According to r²SCAN, a regular Si-O bond near the interface of SiO2 on GaN(1-100) (1.3 Å into the amorphous SiO2 from interface 1, total charge 0, reaction: Si-O + HF → Si-F + H-O) (remark: one path at one site in one model; not checked against measurements) has a forward energy barrier of 1.65 eV, an energy of the transition state relative to the final state of 0.75 eV and a total-energy change from initial to final state of 0.90 eV. According to r²SCAN, V_O near the a-ZrO2/a-Al2O3 interface (5.4 Å into the amorphous ZrO2 from interface 1, total charge +2, reaction: H in the O vacancy + H on a nearby anion → the vacancy + H2) (remark: one path at one site in one model; not checked against measurements) has a forward energy barrier of 0.40 eV, an energy of the transition state relative to the final state of 0.53 eV and a total-energy change from initial to final state of -0.13 eV. According to HISS, an O vacancy in the near-interface region of SiO2 on strained Si0.75Ge0.25(001) (matched to Si) (2.0 Å into the amorphous SiO2 from interface 1, total charge +1, reaction: among the atoms of Si-H-Si, a step that breaks Si-H and forms Si-Si and O-H) (remark: one path at one site in one model; a more direct path may be much lower; not checked against measurements) has a forward energy barrier of 3.01 eV. At the HISS level, an O vacancy in the near-interface region of SiO2 on strained Si0.5Ge0.5(001) (matched to Si) (5.7 Å into the amorphous SiO2 from interface 1, total charge 0, reaction: Si-Si + a free H atom → Si• + H-Si, or a bridge of H) (remark: one path at one site in one model; not checked against measurements) shows a forward energy barrier of 0.05 eV, an energy of the transition state relative to the final state of 2.10 eV and a total-energy change from initial to final state of -2.05 eV. According to RPBE, near-interface O vacancy in Al2SiO5/GaN(0001) (0.8 Å into the amorphous Al2SiO5 from interface 1, the Ga face, (0001), of GaN against Al2SiO5, total charge 0, reaction: the O vacancy + H2 → 2 H on its cations) (remark: one path at one site in one model; the reactants have a lower arrangement; not checked against measurements) has a forward energy barrier of 0.53 eV and a total-energy change from initial to final state of -0.69 eV.